DFT results

## Zr3Hf3C2N4 (P3m1), neutral C vacancy defect (VC) (next to 6 Zr), 36-atom supercell, elemental reference states
HSE06 hybrid DFT results
remark: doubtful: it includes the strain energy of another functional's geometry
E_f: 1.78 eV

## epsilon-FeSi (P213), Cu substituting for Si, 1 in 16
r2SCAN meta-GGA results
remark: doubtful: the cells may be in different spin or electronic states, so their differences needn't come from the stated change
length of lattice vector a: 4.458 angstrom
average distance from the dopant site to its 13 nearest neighbors: 2.558 angstrom
relative change in mean atomic volume: 3.825 %

## In4Ag2PdBa (R-3m)
PET-MAD-S 1.6 (machine-learned potential) results
volume per atom: 24.5 Å^3/atom

## Sn3SiGe4 (Cm), neutral Ge vacancy defect (VGe) (site 8 of 8), 48-atom supercell
GGA-PBEsol results
remark: doubtful: a label or description may not fit the structure that was computed
mean density of states in a window of roughly ±0.4 eV centred on EF: 0.196 states/eV per atom

## AuSrBa2 (P4/mmm), neutral native Au interstitial (Au_i), 32-atom supercell
HSE06 hybrid DFT results
mean density of states in a window of roughly ±0.4 eV centred on EF: 0.814 states/eV per atom

## LaScTa2O8 (P2)
MS1 results
enthalpy of formation: -3.29 eV per atom

## SnAgMg (F-43m), neutral Mg-on-Ag antisite defect (MgAg), 24-atom supercell
BEEF-vdW results
mean density of states in a window of roughly ±0.4 eV centred on EF: 0.367 states/eV per atom

## Al3Co2 (I4/mmm)
PBEsol+DMFT results
largest persistent d-electron local moment in the paramagnet: 0.304 μB
largest instantaneous d-shell magnetic moment: 1.336 μB

## zinc-blende LiBr
DD-r²SCANH results
calculated width of the largest electronic gap close to EF: 8.058 eV
calculated energy separation between the highest filled and lowest empty states: 8.058 eV
measured: LiBr (NaCl structure, Fm-3m): band gap 7.6 eV

## Sn3GeO8 (Cm), neutral Ge-on-Sn antisite defect (GeSn) (site 3 of 3), 36-atom supercell
GGA-PBEsol results
calculated width of the largest electronic gap close to EF: 1.795 eV
calculated energy separation between the highest filled and lowest empty states: 1.795 eV

## SnGe2 (I4_1/amd), In atom occupying a Sn lattice site (InSn), 1/10 substitution
HSE06 hybrid DFT results
mean density of states in a window of roughly ±0.4 eV centred on EF: 0.144 states/eV per atom

## Al5P2As3 (C2), (100) surface, film thickness 4.4 Å
r²SCAN+D4 results
calculated bandgap energy: 0.25 eV

## InIrO4 (P2_1/c), Cl atom occupying an O lattice site (ClO) (next to 2 In and 1 Ir), 1/16 substitution
MACE-MPA-0 (machine-learned potential) results
substitution energy: 1.94 eV

## Pb3SSeTe (C2/m), (100) surface, film thickness 19.5 Å
HSE06 hybrid DFT results
ionization potential (IP): 4.69 eV

## Tl2CO3 (C2/m), (001) surface, film thickness 12.8 Å
DFT-LDA results
ionization potential (IP): 5.76 eV

## Ta3W4Mo2 (P-3m1), (10-10) surface, 7.8 Å film
WC results
work function Φ: 4.15 eV